First-principles data

At the DFT-r2SCAN level, Cd5 S1 Se2 Te2 in R3m shows a frequency of the lowest Γ-point optical mode (negative values denote imaginary frequencies) of 15.01 cm⁻¹.
At the DFT-r2SCAN level, Be2 Mg1 S3 Se1 Zn1 in Cm shows a formation energy of -1.15 eV atom⁻¹.
At the SevenNet-0 (machine-learned potential) level, the barium silver selenide Ba₂Ag₂Se₃ in C2/m shows a bulk modulus of 37 GPa.
At the rev-vdW-DF2 level, intermetallic TaRh₂Zn in Fm-3m shows an atomic volume of 14.7 A^3/atom.
According to DFT-PBEsol, Ga3Al2BP6 in P3m1 has a hole effective mass mh* harmonically averaged over directions of 0.274 m_0, a modulus of rigidity (Hill average) of 52.82 GPa, an E_Hill of 133.0 GPa, an elastic modulus C11 of 163.4 GPa and an elastic modulus C12 of 56.90 GPa.
At the PET-OMat-S+D3(BJ) (machine-learned potential) level, Ba2HgO3 in R-3m shows a modulus of rigidity (Hill average) of 12.91 GPa, an E_Hill of 36.00 GPa, an elastic modulus C11 of 72.95 GPa, an elastic modulus C12 of 38.23 GPa, an elastic modulus C13 of 44.52 GPa and an elastic modulus C33 of 131.4 GPa.
At the DFT-HSE06 level, Pb5S2Se3 in R-3m (remark: without LO-TO splitting) shows an ω_max(Γ) of 228 cm⁻¹.
According to TASK, Al1 As2 Ga3 Sb2 in Pmm2 has an electron effective mass of 0.15 m_0.
At the DFT-r2SCAN level, C1 Ge4 Si1 Sn2 in Fmm2 (ε_[001] = +1.6%, uniaxial) shows an atomic volume of 22.1 A^3/atom.
At the DFT-HSE06 level, As1 Ba4 O14 Sb3 in C2/m (remark: doubtful: it includes the strain energy of another functional's geometry) shows a Ba₂Sb₂O₇–Ba₂As₂O₇ mixing energy (Imma endmembers as reference) of -9.057 meV/atom.
At the DFT-HSE06 level, W3Te5O in Cm shows a theoretical electronic band gap of 1.28 eV.
At the MACE-MPA-0 (machine-learned potential) level, La2 O2 Sb1 in I4/mmm shows an atomic volume of 22.9 A^3/atom.
According to PET-MAD-S 1.6 (machine-learned potential), GaB2 in P6/mmm has an atomic volume of 9.6 A^3/atom.
According to DFT-r2SCAN, V4InSiC2 in P-6m2 has an atomic volume of 12.2 A^3/atom.
According to DFT-r2SCAN, C2 N2 Nb1 Ti3 in P4mm has an electronic mean free path ℓ at 300 K of 3.252 nm.
According to DFT (LDA), Hf4AgZn in P4/mmm has a theoretical electronic band gap of 0.00 eV.
According to r²SCAN50, ordered Sn₀.₂₅Si₀.₇₅ in R3m has an atomic volume of 22.8 A^3/atom.
According to r²SCAN+D3(BJ), 1T-TaSe2 in P-3m1 (+2% uniaxial strain along [1-100], other dimensions held) has a density of states N(E) averaged over approximately EF ± 0.2 eV of 0.548 states/eV per atom, a ⟨vF⟩ of 5.014 10⁵ m/s, an energy difference ΔE with respect to the unstrained lattice of 3.934 meV/atom and a uniaxial normal stress (compression negative) of 2.661 GPa.
According to r²SCAN+D3(BJ), the strontium bismuth selenide Sr₃Bi₂Se₆ in R-3m (ε_[1-100] = -1%, uniaxial) has a c-axis lattice parameter of 61.64 Å, a calculated density of 5.886 g/cc, an average distance from each atom to its closest neighbor of 2.998 Å, a shortest bond length from Sr to its first coordination sphere of 3.071 Å, a first-shell Sr bond distance (max.) of 3.085 Å and an avg. transverse strain εT of 0.307 %.
According to rev-vdW-DF2, the silver zinc iodide AgZn₂I₅ in P1 has an atomic volume of 36.8 A^3/atom.
At the rev-vdW-DF2 level, intermetallic WPd₃ in I4/mmm shows an atomic volume of 14.9 A^3/atom.
At the DFT-HSE06 level, CaRh3Ga2 in P6/mmm (on the lattice of LaRh3Ga2) (remark: doubtful) shows a density of states N(E) averaged over approximately EF ± 0.2 eV of 0.337 states/eV per atom.
At the DFT-HSE06 level, phi-AgIn₂ ((110) biaxial strain, ε = -3%) (remark: without LO-TO splitting) shows an ω_max(Γ) of 204 cm⁻¹.
According to DFT-r2SCAN, SnSSe in I41md (+1.5% uniaxial strain along [110]) has an energy difference ΔE with respect to the unstrained lattice of 0.847 meV/atom and a uniaxial normal stress (compression negative) of 0.717 GPa.
According to vdW-DF-cx, LaSc2Ni in P4/mmm has a density of states N(E) averaged over approximately EF ± 0.2 eV of 1.142 states/eV per atom and a ⟨vF⟩ of 3.060 10⁵ m/s.
At the PET-OMat-S (machine-learned potential) level, Ni2GeSb in P-6m2 shows a frequency of the lowest Γ-point optical mode (negative values denote imaginary frequencies) of 143.7 cm⁻¹.
According to PET-OMAD-S+D3(BJ) (machine-learned potential), the lithium tin iodide Li₂SnI₆ in R-3 has a modulus of rigidity (Hill average) of 11.09 GPa, an E_Hill of 28.42 GPa, an elastic modulus C11 of 44.80 GPa, an elastic modulus C12 of 12.33 GPa, an elastic modulus C13 of 13.28 GPa and an elastic modulus C33 of 30.15 GPa.
According to mTASK, As2 S1 Zr2 in I4/mmm has a density of states N(E) averaged over approximately EF ± 0.2 eV of 0.135 states/eV per atom.
At the MS1 level, the indium gallium aluminum nitride In₂Ga₃AlN₆ in P3m1 shows a formation energy of -0.37 eV atom⁻¹.
According to HISS, intermetallic NiBi₂ in C2/m (ε_[001] = +2.4%, uniaxial) has a density of states N(E) averaged over approximately EF ± 0.2 eV of 0.345 states/eV per atom, an energy difference ΔE with respect to the unstrained lattice of 2.616 meV/atom and a uniaxial normal stress (compression negative) of 1.481 GPa.
According to DFT-PBEsol, the calcium ruthenium nickel oxide CaRuNiO₆ in P312 has a theoretical electronic band gap of 0.00 eV.
At the DFT-HSE06 level, the barium zinc oxide BaZnO₂ in Cmcm ((001) biaxial strain, ε = -1.5%) shows a strain perpendicular to the (001) plane of 1.042 %.